FeGaO₄ in No. 14 by r2SCAN meta-GGA → bulk modulus 212 GPa